Computed values

clean Cu(111), reaction HfCp(NMe2)3 → C11H22HfN3* + H* (by C-H scission; HfCp(NMe2)3 = (cyclopentadienyl)tris(dimethylamido)hafnium) at a full inhibitor layer of butyl(dimethylamino)dimethylsilane (bound by SiMe2(nBu)(NMe2) → SiC8H20N* + ½ H2; 1.3 per nm²), less one molecule per cell,, 1.48 nm² slab cell, gas phase at 10 Pa by transition-state theory on rev-vdW-DF2//r²SCAN+rVV10 (remark: not checked against measurements; assumes that the H is carried off; with estimated vibrations) → log10 of the net turnover frequency in s⁻¹ at 150 °C, neglecting competing reactions 2.5, log10 of the net turnover frequency in s⁻¹ at 250 °C, neglecting competing reactions 1.5, log10 of the net turnover frequency in s⁻¹ at 350 °C, neglecting competing reactions 0.9
interstitial O in non-crystalline In-Ga oxide of metal ratio In:Ga = 1:2, at a site where it rests at charge 0 as a peroxide ion, with O bonded to Ga at 1.90 Å, Ga at 1.97 Å, and O bonded to In at 2.15 Å, In at 2.26 Å by HISS (remark: a learned potential made the glass; not checked against measurements, and a related check on crystals missed; a single hole may be bound too weakly; one site in one model) → (0/-) defect level below the bottom of the conduction band 1.06 eV, (-/2-) defect level below the bottom of the conduction band 2.13 eV, acceptor ionization energy (0/-) 2.90 eV, (-/2-) defect level above the top of the valence band 1.82 eV
gaseous [AlI3]2, name: aluminium triiodide dimer by binary-encounter-Bethe (BEB) theory on Hartree-Fock orbitals with an ωB97M-V threshold (remark: not checked against measurements) → σ_max (total electron-impact ionization) 34.5 Å², incident electron energy at maximum ionization cross section 54 eV
Si-N bond breaking by HF(aq) plus H3O⁺(aq) in SiCN modeled as a Si(NH2)3-NHSi(CH3)3 cluster, 3 further explicit waters, etchant at 1 mol/L, its parts already together, a second alternative to the lowest path found, associative path by PBE0-D3(BJ)/SMD//B3LYP-D4 (remark: this method missed its lab check; ωB97M-V's Si-N barriers are far below those from measured etch rates) → Gibbs energy of activation at 25 °C taken as the largest increase from the reactants or any preceding minimum 47.9 kJ/mol
reaction AlH2(acac)* → AlH(acac)* + H* on Al/Ni-terminated NiAl(110), acac: acetylacetonate by r²SCAN+rVV10//rev-vdW-DF2 (remark: this method puts whole depositions too far uphill) → surface reaction energy ΔE, each adsorbate in its own cell -0.19 eV
hydroxylated (0001) surface of α-Al2O3 at a bridging OH coverage of 15.3 nm⁻², band of the C-C stretch of CH bonded to two C (the higher in wavenumber of 2 such; one mode per cell) at the reacting site after the step O-H* + Hf(MeCp)2Me(OMe) → O-Hf(MeCp)2(OMe)* + CH4, 1.4 nm² surface cell by r²SCAN+rVV10 (remark: not checked against measurements; the product may have lower forms) → infrared intensity I⊥ (per cell, field perpendicular to the surface plane) 0.1 km/mol
the gas-phase reaction RuCp2 + Si(CH3)(OSiH3)3 → Ru(CH3)Cp + Si(OSiH3)3(cyclo[CHCHCHCHCH]), second reactant: a molecular model of a methyl; surface modeled: a low-k organosilicate by transition-state theory with Eckart tunneling on PBE0-D3(BJ)//ωB97X-D3(BJ) (remark: not checked against measurements; another of the model's groups binds in the highest saddle, which may lie too low; part of the path wasn't followed, so the barrier may be higher) → base-10 logarithm of the limiting high-pressure rate constant k∞ in cm³ molecule⁻¹ s⁻¹ at 100 °C -62.8, base-10 logarithm of the limiting high-pressure rate constant k∞ in cm³ molecule⁻¹ s⁻¹ at 200 °C -53.0, base-10 logarithm of the limiting high-pressure rate constant k∞ in cm³ molecule⁻¹ s⁻¹ at 300 °C -46.5, base-10 logarithm of the limiting high-pressure rate constant k∞ in cm³ molecule⁻¹ s⁻¹ at 400 °C -41.9
cubic rocksalt (B1) Al0.75Sc0.25N with 2.08% gadolinium substitution on the cation sublattice, zero external stress, random alloy modelled by one Al35Sc12GdN48 SQS by DFT (LDA) (remark: the same calculation in HSE06 missed its lab check; 4f levels left out) → calculated energy gap (counting any defect levels) 1.17 eV